Within HSE06, CoNi5Si6 in Pmm2, no. 25 is found to have a formation energy per atom of -0.45 eV atom⁻¹. Within optB88-vdW, beta-CrPO4 (ferromagnetic configuration) is found to have a magnetization M of 0.50 Bohr magnetons per atom. C7H8S in P21, no. 4 (at 2 gigapascals) was studied in rMS-RPBEl, where its computed minimum direct energy gap equals 3.878 eV. Within r²SCAN+rVV10, Ga3Sn5 in Pmmm, no. 47 (remark: doubtful) is found to have an electronic DOS in a window of about ±0.2 eV centered on the Fermi energy of 0.423 states/eV per atom. Fr2TiH6 in P-3m1, no. 164 was studied in r²SCAN, where its bulk modulus B equals 13 GPa. Within GFN1-xTB (tight binding), Al6As5Sb in P3m1, no. 156 (remark: without LO-TO splitting) is found to have a highest phonon wavenumber at q = 0 (without LO–TO splitting) of 411 cm-1. Within rVV10, C13H10N4O5 in C2 (remark: doubtful) is found to have a harmonic mean of the directional hole effective masses of 3.398 m_e. Within PBEsol, Ag2CdGeTe4 in I-42m, no. 121 is found to have a V/N of 31.2 Å^3/atom. Within AM05, ordered Ta0.5Nb0.5Co2 in P-3m1, no. 164 is found to have a magnetization M of 0.39 Bohr magnetons per atom. Within PET-OMAD-S (machine-learned potential), YAl2Hf3C5N in P1, no. 1 is found to have a V/N of 12.1 Å^3/atom. Within optB88-vdW, Nb3Co2NiSi3 in P3m1 (+1% uniaxial strain along [0001]) is found to have a computed Eg of 0.00 eV. Within r²SCAN, AuCu2Al in P4/mmm, no. 123 (constrained to the PdCu2Al lattice) is found to have an electronic DOS in a window of about ±0.2 eV centered on the Fermi energy of 0.274 states/eV per atom, a mean Fermi velocity ⟨vF⟩ of 11.00 10⁵ m/s, a polycrystalline shear modulus in the Voigt-Reuss-Hill approximation of 51.19 GPa, a Hill-averaged Young's modulus of 141.5 GPa, a stiffness matrix element C11 of 240.0 GPa and a stiffness matrix element C12 of 220.7 GPa.